DFT results

When SrHF (F-43m) is calculated with PBE+D3(BJ) (remark: doubtful: the result may have an error that comes from the set-up or the analysis), the ω_max(Γ) of the simulation cell is 988.1 cm^-1.

When zinc-blende ScN is calculated with DFT (PBE), the ω_max(Γ) of the simulation cell is 598.5 cm^-1.

When Ta3Nb2VN6 (P3) is calculated with MACE-MPA-0 (machine-learned potential), the ω_max(Γ) of the simulation cell is 600.5 cm^-1 and the ΔH_mix relative to TaVN2 (P-6) and TaNbN2 (P-6) is 11.98 meV atom⁻¹.

We ran MACE-MPA-0 (machine-learned potential) on Ta3TiZn2Si2 (Fmm2) and found that its ω_max(Γ) of the simulation cell is 276.8 cm^-1.

When ordered Hf0.5Ti0.5Mo0.5W0.5O4 (Pmmm) is calculated with PET-OMat-S (machine-learned potential) (remark: doubtful: it relaxed to a cell whose proportions differ from the given one's by over 8%), the ω_max(Γ) of the simulation cell is 810.4 cm^-1 and the ΔH_mix relative to HfW2TiO8 (Pmmm) and HfMo2TiO8 (Pmmm) is -3.093 meV atom⁻¹.

When YSc3Al2N6 (Pmm2) is calculated with PET-OMat-S (machine-learned potential), the ω_max(Γ) of the simulation cell is 705.9 cm^-1.

When Ag3CrO4Br (P4/nmm) is calculated with DFT-LDA, the ω_max(Γ) of the simulation cell is 867.1 cm^-1 and the harmonic mean of the directional hole effective masses is 1.222 m₀.

When Cu8O2SeS (F-43m) is calculated with DFT (PBEsol), the ω_max(Γ) of the simulation cell is 641.2 cm^-1 and the harmonic mean of the directional hole effective masses is 0.381 m₀.